HSE06 gives a (100) slab of orthorhombic AlCaZn [Imm2] (4.5 Å film) (remark: doubtful) a WF of 3.35 eV.

HSE06 gives a (11-20) slab of trigonal AgCo3Cu2 [P3m1] (7.7 Å film) (remark: doubtful: the run may have ended in a false, metastable or unconverged electronic or spin state) a WF of 4.19 eV.

PBEsol gives a (001) slab of monoclinic Hf2N4Sc3 [C2/m] (6.7 Å film) a WF of 3.73 eV.

rev-vdW-DF2 gives a (110) slab of orthorhombic PbSr2 [Pnma] (9.1 Å film) (remark: doubtful) a WF of 2.88 eV.

r²SCAN predicts that a (100) slab of tetragonal AlCaPt [P4/nmm] (10.5 Å film) has a WF of 3.50 eV.

r²SCAN gives a (11-20) slab of rhombohedral FePd3 [R-3m] (6.8 Å film) a WF of 4.50 eV.

r²SCAN gives the (101) surface of Sc3Ru2Al [P4/mmm] (9.2 Å film) a WF of 3.57 eV.

optB88-vdW gives a (100)-oriented film of Al3BaZn (about 13 Å thick) a WF of 3.75 eV.

HSE06 predicts that a (100) slab of monoclinic MoNbW4 [C2/m] (7.8 Å film) has a WF of 4.40 eV.

r²SCAN predicts that a (110) slab of orthorhombic LuZn2 [Imma] (9.1 Å film) has a WF of 3.52 eV.

r²SCAN predicts that the (10-10) surface of Ti2Co3Ge [P63/mmc] (8.3 Å film) has a WF of 4.16 eV.

HSEsol gives a neutral missing sulfur atom (site 1 of 3) in a sheet of FeNb2S6 (27-atom cell) (remark: doubtful: this k-mesh is coarse for a metal) a WF of 5.46 eV.

r²SCAN gives a (110) slab of orthorhombic BaGa2Si2 [Cmcm] (11.9 Å film) a WF of 2.98 eV.

WC gives the (101) surface of Rh4Pt5Zn [P4/mmm] (8.1 Å film) a WF of 4.73 eV.

PBEsol+D3 predicts that the (110) surface of AgZnTe2 [I-42d] (8.8 Å film) has a WF of 5.36 eV.

r²SCAN predicts that a (110) slab of tetragonal Pd3Ti4V [P4/mmm] (6.1 Å film) has a WF of 4.17 eV.

vdW-DF2 predicts that a (001) slab of orthorhombic MoSiTi [Pnma] (16.1 Å film) has a WF of 4.26 eV.

PBEsol predicts that a (100)-oriented film of CrMoW (about 9 Å thick (on the ordered crystal's own axes)) has a WF of 4.20 eV.

r²SCAN gives a (100) slab of tetragonal CaInMg [P4/nmm] (8.9 Å film) a WF of 3.24 eV.

vdW-DF3-opt1 gives a (100) slab of tetragonal AuSrZn3 [I4mm] (4.3 Å film) a WF of 3.37 eV.

PBEsol gives a (110) slab of tetragonal Al3RhRu3Ti [P4mm] (6.4 Å film) a WF of 4.76 eV.

WC predicts that a (11-20) slab of rhombohedral BaCuZn2 [R-3m] (8.5 Å film) has a WF of 2.47 eV.

HSEsol predicts that the (001) surface of Ta5W6Mo [Immm] (20.3 Å film) has a WF of 4.97 eV.

SOGGA gives a (10-10) slab of hexagonal Sc3Si2Zn4 [P-62m] (5.6 Å film) a WF of 3.44 eV.

optPBE-vdW gives a (010) slab of orthorhombic B4OsPu [Cmmm] (14.1 Å film) (remark: not the ground state) a WF of 3.37 eV.

HSEsol gives a (100) slab of orthorhombic As2CoCr [Pmn21] (3.5 Å film) a WF of 4.95 eV.

PBEsol gives a (0001) slab of trigonal Pd2Pt7 [P-31m] (13.5 Å film) a WF of 5.82 eV.

r2SCAN+rVV10 gives a (10-10) slab of trigonal Co3FePd2 [P-3m1] (9.0 Å film) a WF of 4.72 eV.

PBEsol predicts that a (010) slab of monoclinic Cu5Pt7 [C2/m] (4.0 Å film) has a WF of 5.13 eV.

BEEF-vdW predicts that a (110) film of ScPtAgZn (about 9 Å thick, with Au for the outermost Ag) has a WF of 4.37 eV.

r²SCAN gives a (100) slab of tetragonal GePdPt [I-4m2] (4.0 Å film) a WF of 5.00 eV.

BEEF-vdW gives a (100) slab of tetragonal Ga2V3 [P4/mbm] (13.0 Å film) a WF of 4.53 eV.